With PBEsol on r2SCAN geometries, we obtain for solute Ge atoms in B2 Zr1 (space group P6/mmm, no. 191) (chemical potentials bounded by the elemental phases or spontaneous vacancy formation, competing compounds not considered) (remark: the same calculation in r2SCAN missed its lab check; may not be converged with the cell's size; this route is in doubt) an equilibrium activation energy of diffusion by Zr vacancies, from its most stable site (Zr-rich) of 14.38 eV and an equilibrium activation energy of diffusion by Zr vacancies, from its most stable site (B-rich) of 6.43 eV.
With RPBE on r2SCAN geometries, we obtain for solute Ta atoms in Si2 Zr1 (space group Cmcm, no. 63) (chemical potentials bounded by the elemental phases or spontaneous vacancy formation, competing compounds not considered) (remark: the same calculation in r2SCAN missed its lab check) an equilibrium activation energy of diffusion by Zr vacancies, from its most stable site (Zr-rich) of 8.03 eV and an equilibrium activation energy of diffusion by Zr vacancies, from its most stable site (Si-rich) of 6.11 eV.